one He atom on free-standing graphene with a ten-atom hole (two fused rings) whose 8 rim atoms each carry one H was studied in transition-state theory on RPBE-D3(0) on r2SCAN+rVV10 geometries (remark: not checked against measurements; rough, by a factor of ten or more; no tunnelling), where its log10 of the permeation rate per pore in s⁻¹ from the gas at 1 bar and 25 °C equals 6.4 and its log10 of the permeation rate per pore in s⁻¹ from the gas at 1 bar and 400 °C equals 7.2.

one NH3 molecule on free-standing pristine hexagonal bilayer SiO2 was studied in transition-state theory on RPBE-D3(0) on r2SCAN+rVV10 geometries (remark: not checked against measurements; rough, by a factor of ten or more; no tunnelling), where its log10 of the permeation rate per pore in s⁻¹ from the gas at 1 bar and 25 °C equals -13.6 and its log10 of the permeation rate per pore in s⁻¹ from the gas at 1 bar and 400 °C equals -3.0.

Within transition-state theory on RPBE-D3(0) on r2SCAN+rVV10 geometries, one Ar atom on free-standing graphene with a ten-atom hole (two fused rings) whose 8 rim atoms each carry one H (remark: not checked against measurements; rough, by a factor of ten or more; no tunnelling) is found to have a log10 of the permeation rate per pore in s⁻¹ from the gas at 1 bar and 25 °C of 5.7 and a log10 of the permeation rate per pore in s⁻¹ from the gas at 1 bar and 400 °C of 6.2.

one Xe atom on free-standing monolayer h-BN with a triangular nine-atom hole (six B and three N) whose 9 rim atoms each carry one H was studied in transition-state theory on rev-vdW-DF2 on r2SCAN+rVV10 geometries (remark: not checked against measurements; rough, by a factor of ten or more; no tunnelling), where its log10 of the permeation rate per pore in s⁻¹ from the gas at 1 bar and 25 °C equals -0.3 and its log10 of the permeation rate per pore in s⁻¹ from the gas at 1 bar and 400 °C equals 3.3.